* tetragonal lead titanium oxide: mBEEF E<sub>onset</sub> (α = 10 μm⁻¹) 3.715 eV, reflectance R at λ = 589 nm 18.23 %, real part of the complex refractive index at 589 nm 2.490, k (589 nm) 0.000, real part of the complex refractive index at 193 nm 2.660, k (193 nm) 1.624 [experiment: refractive index = 2.75 (tetragonal, at 589 nm)]
* germanium(IV) selenide [I-42d, no. 122]: GW (G0W0 from r2SCAN) E<sub>onset</sub> (α = 10 μm⁻¹) 3.356 eV, reflectance R at λ = 589 nm 21.37 %, real part of the complex refractive index at 589 nm 2.720, k (589 nm) 0.000, real part of the complex refractive index at 193 nm 2.130, k (193 nm) 2.092 [experiment: GeSe2 (phase not stated): refractive index = 3.32 (at 589 nm, greatest principal value)]
* cubic perovskite YAlO3 [Pm-3m]: evGW0@r2SCAN E<sub>onset</sub> (α = 10 μm⁻¹) 6.732 eV, reflectance R at λ = 589 nm 10.47 %, real part of the complex refractive index at 589 nm 1.957, k (589 nm) 0.000, real part of the complex refractive index at 193 nm 2.499, k (193 nm) 0.015 [experiment: YAlO3 (Pnma): refractive index = 1.938 (at 589 nm)]
* molybdenum(IV) oxide [R3m, no. 160]: rev-vdW-DF2 E<sub>onset</sub> (α = 10 μm⁻¹) 1.859 eV, reflectance R at λ = 589 nm 35.50 %, real part of the complex refractive index at 589 nm 3.793, k (589 nm) 0.742, real part of the complex refractive index at 193 nm 3.072, k (193 nm) 1.650
* Cd<sub>3</sub>Hg<sub>3</sub>S<sub>4</sub>Se<sub>2</sub> [P1, no. 1], (1,1) superlattice: TASK E<sub>onset</sub> (α = 10 μm⁻¹) 2.395 eV, reflectance R at λ = 589 nm 20.22 %, real part of the complex refractive index at 589 nm 2.584, k (589 nm) 0.333, real part of the complex refractive index at 193 nm 2.384, k (193 nm) 0.714
* indium(II) selenide [Pnnm, no. 58]: r2SCANh E<sub>onset</sub> (α = 10 μm⁻¹) 2.304 eV, reflectance R at λ = 589 nm 33.21 %, real part of the complex refractive index at 589 nm 3.719, k (589 nm) 0.052, real part of the complex refractive index at 193 nm 1.798, k (193 nm) 1.988
* Tl<sub>2</sub>Ag<sub>2</sub>SeS [P4mm, no. 99], (1,1) superlattice: r²SCAN E<sub>onset</sub> (α = 10 μm⁻¹) 1.329 eV, reflectance R at λ = 589 nm 35.48 %, real part of the complex refractive index at 589 nm 3.659, k (589 nm) 0.990, real part of the complex refractive index at 193 nm 1.619, k (193 nm) 2.021
* NaLiSc2S4 [P3m1], 3 + 3 superlattice: mBJ E<sub>onset</sub> (α = 10 μm⁻¹) 3.182 eV, reflectance R at λ = 589 nm 19.41 %, real part of the complex refractive index at 589 nm 2.575, k (589 nm) 0.000, real part of the complex refractive index at 193 nm 1.365, k (193 nm) 1.648
* RbKCu<sub>2</sub>C<sub>4</sub> [Pmmm, no. 47], (2,2) superlattice: HSE E<sub>onset</sub> (α = 10 μm⁻¹) 3.621 eV, reflectance R at λ = 589 nm 8.682 %, real part of the complex refractive index at 589 nm 1.835, k (589 nm) 0.000, real part of the complex refractive index at 193 nm 1.370, k (193 nm) 0.523
* magnesium metastannate [Cmcm, no. 63]: HSE E<sub>onset</sub> (α = 10 μm⁻¹) 5.117 eV, reflectance R at λ = 589 nm 9.470 %, real part of the complex refractive index at 589 nm 1.889, k (589 nm) 0.000, real part of the complex refractive index at 193 nm 2.125, k (193 nm) 0.331
* AgCuCdSnS4 [I-4]: HSE E<sub>onset</sub> (α = 10 μm⁻¹) 2.145 eV, reflectance R at λ = 589 nm 25.88 %, real part of the complex refractive index at 589 nm 3.004, k (589 nm) 0.425, real part of the complex refractive index at 193 nm 2.530, k (193 nm) 1.119
* Al<sub>2</sub>S<sub>2</sub>Te [I4<sub>1</sub>md, no. 109]: DSH E<sub>onset</sub> (α = 10 μm⁻¹) 4.261 eV, reflectance R at λ = 589 nm 16.06 %, real part of the complex refractive index at 589 nm 2.337, k (589 nm) 0.000, real part of the complex refractive index at 193 nm 3.101, k (193 nm) 1.351
* Sn<sub>2</sub>MoWO<sub>8</sub> [Imm2, no. 44], (1,1) superlattice: r²SCAN E<sub>onset</sub> (α = 10 μm⁻¹) 1.088 eV, reflectance R at λ = 589 nm 10.45 %, real part of the complex refractive index at 589 nm 1.944, k (589 nm) 0.123, real part of the complex refractive index at 193 nm 2.124, k (193 nm) 0.869
* Sc<sub>2</sub>AlGaN<sub>4</sub> [Pm, no. 6], (1,1) superlattice: r2SCANh E<sub>onset</sub> (α = 10 μm⁻¹) 4.795 eV, reflectance R at λ = 589 nm 17.86 %, real part of the complex refractive index at 589 nm 2.464, k (589 nm) 0.000, real part of the complex refractive index at 193 nm 3.218, k (193 nm) 1.783
* CaCdP [C2/m, no. 12]: HSE E<sub>onset</sub> (α = 10 μm⁻¹) 2.340 eV, reflectance R at λ = 589 nm 34.38 %, real part of the complex refractive index at 589 nm 3.832, k (589 nm) 0.107, real part of the complex refractive index at 193 nm 1.046, k (193 nm) 1.857
* chalcopyrite CuBS<sub>2</sub>: evGW0@PBEsol E<sub>onset</sub> (α = 10 μm⁻¹) 3.724 eV, reflectance R at λ = 589 nm 23.41 %, real part of the complex refractive index at 589 nm 2.874, k (589 nm) 0.000, real part of the complex refractive index at 193 nm 2.058, k (193 nm) 1.466
* InGaPSb [P222<sub>1</sub>, no. 17]: HSE E<sub>onset</sub> (α = 10 μm⁻¹) 1.785 eV, reflectance R at λ = 589 nm 36.67 %, real part of the complex refractive index at 589 nm 3.886, k (589 nm) 0.819, real part of the complex refractive index at 193 nm 1.237, k (193 nm) 2.588
* Y2C3N6 [C2/m]: r²SCAN E<sub>onset</sub> (α = 10 μm⁻¹) 4.120 eV, reflectance R at λ = 589 nm 14.63 %, real part of the complex refractive index at 589 nm 2.239, k (589 nm) 0.000, real part of the complex refractive index at 193 nm 2.173, k (193 nm) 1.403
* Al<sub>2</sub>SeSBrCl [Pm, no. 6], (1,1) superlattice: evGW0@r2SCAN E<sub>onset</sub> (α = 10 μm⁻¹) 6.488 eV, reflectance R at λ = 589 nm 10.25 %, real part of the complex refractive index at 589 nm 1.942, k (589 nm) 0.000, real part of the complex refractive index at 193 nm 2.613, k (193 nm) 0.128
* aluminium arsenide [P4<sub>2</sub>/mnm, no. 136]: r²SCAN E<sub>onset</sub> (α = 10 μm⁻¹) 3.084 eV, reflectance R at λ = 589 nm 27.21 %, real part of the complex refractive index at 589 nm 3.181, k (589 nm) 0.004, real part of the complex refractive index at 193 nm 1.636, k (193 nm) 2.730 [experiment: AlAs (F-43m): refractive index = 3.2 (300 K)]
* LaLuK<sub>2</sub>F<sub>8</sub> [P4/mmm, no. 123], (1,1) superlattice: GGA-PBEsol E<sub>onset</sub> (α = 10 μm⁻¹) 7.365 eV, reflectance R at λ = 589 nm 5.024 %, real part of the complex refractive index at 589 nm 1.578, k (589 nm) 0.000, real part of the complex refractive index at 193 nm 1.796, k (193 nm) 0.000
* Y2TaNbO8 [I-4], 1 + 1 superlattice: MN12-SX E<sub>onset</sub> (α = 10 μm⁻¹) 6.189 eV, reflectance R at λ = 589 nm 11.89 %, real part of the complex refractive index at 589 nm 2.053, k (589 nm) 0.000, real part of the complex refractive index at 193 nm 2.736, k (193 nm) 0.221
* TiGeO4 [Cmmm], 1 + 1 superlattice: r²SCAN E<sub>onset</sub> (α = 10 μm⁻¹) 3.620 eV, reflectance R at λ = 589 nm 18.00 %, k (589 nm) 0.005, real part of the complex refractive index at 193 nm 2.357
* tetragonal scheelite bismuth orthovanadate: MS0 E<sub>onset</sub> (α = 10 μm⁻¹) 2.517 eV, reflectance R at λ = 589 nm 24.86 %, real part of the complex refractive index at 589 nm 2.989, k (589 nm) 0.000, real part of the complex refractive index at 193 nm 2.503, k (193 nm) 1.938 [experiment: BiVO4 (phase not stated): refractive index = 2.45 (single crystal, at 670 nm, mean refractive index)]
* Al2SeSBr2 [Pm]: PBEsol+D3 E<sub>onset</sub> (α = 10 μm⁻¹) 4.183 eV, reflectance R at λ = 589 nm 15.46 %, real part of the complex refractive index at 589 nm 2.296, k (589 nm) 0.000, real part of the complex refractive index at 193 nm 2.267, k (193 nm) 1.141
* HfZrSSe<sub>3</sub> [Pm, no. 6]: HSE06+D3(BJ) E<sub>onset</sub> (α = 10 μm⁻¹) 2.124 eV, reflectance R at λ = 589 nm 39.06 %, real part of the complex refractive index at 589 nm 4.295, k (589 nm) 0.396, real part of the complex refractive index at 193 nm 2.350, k (193 nm) 2.004
* SrZnPF [P4/nmm]: r²SCAN E<sub>onset</sub> (α = 10 μm⁻¹) 3.056 eV, reflectance R at λ = 589 nm 24.04 %, real part of the complex refractive index at 589 nm 2.924, k (589 nm) 0.006, real part of the complex refractive index at 193 nm 0.893, k (193 nm) 2.275
* Pb3SnSeSTe2 [Cm], 1 + 1 superlattice: r²SCAN E<sub>onset</sub> (α = 10 μm⁻¹) 1.331 eV, reflectance R at λ = 589 nm 55.34 %, real part of the complex refractive index at 589 nm 5.847, k (589 nm) 2.341, real part of the complex refractive index at 193 nm 1.015, k (193 nm) 1.645
* CsLaCdS<sub>3</sub> [Cmcm, no. 63]: HSE E<sub>onset</sub> (α = 10 μm⁻¹) 4.093 eV, reflectance R at λ = 589 nm 14.59 %, real part of the complex refractive index at 589 nm 2.236, k (589 nm) 0.000, real part of the complex refractive index at 193 nm 2.016, k (193 nm) 1.290
* cubic LaAlO3 [Pm-3m]: TASK E<sub>onset</sub> (α = 10 μm⁻¹) 5.797 eV, reflectance R at λ = 589 nm 10.95 %, real part of the complex refractive index at 589 nm 1.989, k (589 nm) 0.000, real part of the complex refractive index at 193 nm 2.580, k (193 nm) 0.470 [experiment: LaAlO3 (R-3c): refractive index = 2 (single crystal, at 611 nm)]
* BaMg<sub>2</sub>Sb<sub>2</sub> [I4/mmm, no. 139]: GGA-PBEsol E<sub>onset</sub> (α = 10 μm⁻¹) 1.475 eV, reflectance R at λ = 589 nm 43.85 %, real part of the complex refractive index at 589 nm 4.356, k (589 nm) 1.530, real part of the complex refractive index at 193 nm 0.633, k (193 nm) 1.977
* SnSiO<sub>4</sub> [I4<sub>1</sub>/a, no. 88]: HSE E<sub>onset</sub> (α = 10 μm⁻¹) 5.354 eV, reflectance R at λ = 589 nm 9.699 %, real part of the complex refractive index at 589 nm 1.905, k (589 nm) 0.000, real part of the complex refractive index at 193 nm 2.127, k (193 nm) 0.402